Simulation summary

## AuCoSn (space group No. 139)
HSE06 results
calculated band gap: 0.00 eV

## CrPt2W (space group No. 12)
HISS results
calculated band gap: 0.00 eV